Q: What does DFT-r2SCAN give for skutterudite EuRu4P12?
A: The magnetic moment is 0.40 μB per atom.
Measurements on EuRu4P12 (Im-3) find a saturation moment per atom of 0.35 μB (filled skutterudite, single crystal, 2 K, near saturation at 0.3 T).

Q: What does DFT-HSE06 give for cubic Cs2NaGaF6 (Fm-3m)?
A: The magnetic moment is 0.00 μB per atom.

Task: estimate the DFT-r2SCAN result for ThRuGa (P-62m).
Answer: magnetic moment 0.00 μB per atom

Task: estimate the r2SCAN+rVV10 result for Ba2BiRhN2 (P4/mmm).
Answer: magnetic moment 0.00 μB per atom

Task: estimate the DFT-r2SCAN result for NaHfI5 (C2/m).
Answer: magnetic moment 0.00 μB per atom

Q: What does DFT-r2SCAN give for triclinic Sr2CoOsO6 (P-1)?
A: The magnetic moment is 0.00 μB per atom.

Q: What does r2SCAN+rVV10 give for tetragonal silver gallium ditelluride (P-4m2)?
A: The magnetic moment is 0.00 μB per atom.

Task: estimate the r2SCAN+rVV10 result for monoclinic AuTeI3 (C2/m).
Answer: magnetic moment 0.00 μB per atom

Task: estimate the r2SCAN+rVV10 result for tetragonal Cs2CdPdCl6 (I4/mmm).
Answer: magnetic moment 0.00 μB per atom

Task: estimate the DFT-r2SCAN result for cubic Rb2LiScF6 (Fm-3m).
Answer: magnetic moment 0.00 μB per atom

Task: estimate the r2SCAN+rVV10 result for cubic Ba8SiAs4Te4 (F-43m).
Answer: magnetic moment 0.00 μB per atom

Q: What does DFT-r2SCAN give for B2O3 (P212121)?
A: The magnetic moment is 0.00 μB per atom.

Q: What does DFT-r2SCAN give for orthorhombic lithium zinc vanadate (I212121)?
A: The magnetic moment is 0.00 μB per atom.

Task: estimate the r2SCAN+rVV10 result for triclinic HgB2S4 (P-1).
Answer: magnetic moment 0.00 μB per atom

Task: estimate the DFT-r2SCAN result for Na8Cd3S7 (Cm).
Answer: magnetic moment 0.00 μB per atom

Task: estimate the DFT-r2SCAN result for monoclinic Li2CoS2 (Cm).
Answer: magnetic moment 0.00 μB per atom

Task: estimate the DFT-r2SCAN result for EuNi4Au (F-43m).
Answer: magnetic moment 0.76 μB per atom

Task: estimate the HSEsol result for CsGeCl3 (Cmc21).
Answer: magnetic moment 0.00 μB per atom

Task: estimate the DFT-r2SCAN result for TbHO (Pnma) (remark: 4f moments left out).
Answer: magnetic moment 0.00 μB per atom

Task: estimate the DFT-r2SCAN result for monoclinic Np2Pu3Nb2O12 (C2/m).
Answer: magnetic moment 0.13 μB per atom

Task: estimate the DFT-r2SCAN result for hexagonal Sc3Hf2AuGa3 (P63/mcm).
Answer: magnetic moment 0.00 μB per atom

Task: estimate the DFT-r2SCAN result for trigonal Bi2B4O6Se3 (P-3).
Answer: magnetic moment 0.00 μB per atom

Task: estimate the DFT-r2SCAN result for cubic CdMnCr4Se8 (F-43m).
Answer: magnetic moment 1.21 μB per atom

Q: What does DFT-r2SCAN give for CaNi2CoO6 (C2/m)?
A: The magnetic moment is 0.00 μB per atom.

Task: estimate the DFT-r2SCAN result for alpha-salt of tartar.
Answer: magnetic moment 0.00 μB per atom

Task: estimate the DFT-PBE result for tetragonal Sr3VO4F (I4/mcm).
Answer: magnetic moment 0.22 μB per atom

Q: What does DFT-r2SCAN give for cubic Ni20Be3B6 (Fm-3m)?
A: The magnetic moment is 0.00 μB per atom.

Task: estimate the DFT-r2SCAN result for orthorhombic Tl3Zn2F7 (Cmmm).
Answer: magnetic moment 0.00 μB per atom

Task: estimate the HSE06+D3 result for orthorhombic nitrosyl fluoride (Pnma).
Answer: magnetic moment 0.00 μB per atom

Task: estimate the r2SCAN+U+rVV10 result for monoclinic LiMnRuCl6 (C2) (remark: the magnetic order is undecided).
Answer: magnetic moment 0.00 μB per atom

Task: estimate the r2SCAN+rVV10 result for trigonal Mg2ThBr6 (P3m1).
Answer: magnetic moment 0.00 μB per atom

Q: What does DFT-r2SCAN give for Zr4MoSiB2 (I4/mcm)?
A: The magnetic moment is 0.00 μB per atom.